{"formula": "Mn substituting for Mo at the coincidence interface of tetragonal MoSi2(110) with Ti-terminated TiN(111)", "case": "solute at an Mo site, 3.5 Å from the interface plane, 0.71 nm² of interface per solute atom, matching 4:9 surface unit cells, rotated 0.1°, TiN at 0.9% and 0.6% strain", "xc": "r²SCAN", "remark": "not checked against measurements; an idealized interface, with no sites tried inside the TiN", "E_seg vs. substitutional solute in bulk MoSi2 (E_seg < 0: segregation favored) [eV]": -0.17}
{"formula": "Al_Mo at the coincidence interface of tetragonal MoSi2(110) with elemental Ti(0001)", "case": "solute coverage 1 atom per 0.71 nm², 4:9 coincidence cell, 0.1° rotation, Ti strained 2.8% and 2.5%", "xc": "PBEsol", "remark": "not checked against measurements; an idealized interface, with no sites tried inside the Ti", "solute segregation energy to the energetically preferred site from a substitutional site in bulk MoSi2 (negative if bound) [eV]": -2.40}
{"formula": "S substituting for Si at the coincidence interface of tetragonal MoSi2(110) with O-terminated α-quartz SiO2(0001)", "case": "A = 1.59 nm² per solute, coincidence lattice of 9:7 surface meshes, azimuthal rotation 19°, SiO2 strained by 4.4% and 4%", "xc": "r²SCAN", "remark": "not checked against measurements; an idealized interface, with no sites tried inside the SiO2; the partner has distorted", "solute segregation energy to the energetically preferred site from a substitutional site in bulk MoSi2 (negative if bound) [eV]": -2.45}
{"formula": "substitutional B on Si sites at the MoSi2(110)/TaN(0001) interface (tetragonal MoSi2, N-terminated WC-type TaN)", "case": "on the most strongly compressed Si site, 0.71 nm²/solute, 4:9 matched surface cells, rotated 0.1°, TaN strained by 2.8%/2.5%", "xc": "r²SCAN", "remark": "not checked against measurements; an idealized interface, with no sites tried inside the TaN; the solute relaxes over 1 Å off that site", "E_seg vs. substitutional solute in bulk MoSi2 (E_seg < 0: segregation favored) [eV]": -0.39}
{"formula": "S-for-Si substitution at the (114)[1-10] symmetric tilt grain boundary in MoSi2 with the C11b structure", "case": "on the most open Si site of the GB, 1 solute/0.81 nm²", "xc": "r²SCAN", "remark": "not checked against measurements", "E_seg vs. substitutional solute in bulk MoSi2 (E_seg < 0: segregation favored) [eV]": -1.19}
{"formula": "B_Si at the coincidence interface of tetragonal MoSi2(110) with elemental Ru(0001)", "case": "solute coverage 1 atom per 1.24 nm², 7:19 coincidence cell, 4.2° rotation, Ru strained 1.6% and 1.3%", "xc": "RPBE", "remark": "not checked against measurements; an idealized interface, with no sites tried inside the Ru", "solute segregation energy to the energetically preferred site from a substitutional site in bulk MoSi2 (negative if bound) [eV]": -0.65}